First-principles data

formula & space group & system & method & remark & result \\
\hline
SSeTeZn$_3$ & Cm, #8 & - & Stillinger-Weber (force field) & without LO-TO splitting & highest Γ-point phonon frequency 428 1/cm \\
(10-10) C$_3$Ta$_2$V surface & P-3m1, #164 & t$_{film}$ = 8.1 Å & GGA-PBE & - & N(E) within ~0.2 eV of E$_F$ 0.428 states/eV per atom \\
In3Te4 & R-3m & Se substituting for Te (3-fold site), 1 in 16 & optB88-vdW & doubtful: it includes the strain energy of another functional's geometry & substitutional energy -0.35 eV \\
(10-11) Ni$_4$Pd surface & R-3m, #166 & t$_{film}$ = 4.5 Å & GGA-PBE & - & surface energy per unit area 1.95 J m⁻² \\
Cu3In2AlO6 & C2/m & (010) surface, 14.4 Å film & MACE-MPA-0 (machine-learned potential) & - & surface energy per unit area 0.98 J m⁻² \\
(010) AlGaNP surface & Cm, #8 & t$_{film}$ = 7.0 Å & PBE+D3 & doubtful: it includes the strain energy of another functional's geometry & surface energy per unit area 0.96 J m⁻² \\
Ge$_3$Sn & P-4m2, #115 & neutral Sn monovacancy (V$_{Sn}$), 32 atoms per supercell & GGA-PBE & - & N(E) within ~0.4 eV of E$_F$ 0.250 states/eV per atom \\
calcite-type AlBO3 & R-3c & Zn substituting for B, 1 in 8 & MACE-MPA-0 (machine-learned potential) & - & substitutional energy 5.87 eV \\
C$_2$SnZr & P-4m2, #115 & - & PET-OMAD-S (machine-learned potential) & - & mixing energy relative to ZrC and SnC in the F-43m structure 93.39 meV per atom \\
Al$_2$As$_5$Ga$_2$In & Cm, #8 & Mg-for-Ga substitution (Mg$_{Ga}$) (site 1 of 2), on 1 of 6 sublattice sites & PET-MAD-S 1.6 (machine-learned potential) & - & substitutional energy 0.07 eV \\
InSbSe$_3$ & - & isolated sheet & GGA-PBEsol & doubtful & valence band maximum below the vacuum level 5.78 eV \\
HFeSe2 & Pnma & (100) surface, 17.9 Å film & GGA-PBE & doubtful & N(E) within ~0.2 eV of E$_F$ 0.711 states/eV per atom \\